We ran DFT-r2SCAN on YNi2B2C (I4/mmm) ((100)-plane biaxial strain: -1.2%) and found that its λ_ep is 0.665 and its electron mean free path at 300 K is 3.957 nm.

When Pt (Fm-3m) is calculated with DFT-r2SCAN, the λ_ep is 0.680 and the electron mean free path at 300 K is 5.104 nm. Experiment gives it an electron–phonon coupling constant of 0.6 (empirical, from tunnelling, Tc and specific heat).